Computed values

Q: What does MACE-MPA-0 (machine-learned potential) give for Hf3SiNb2N6 [P-3m1]?
A: The volume per atom is 11.0 Å3/atom.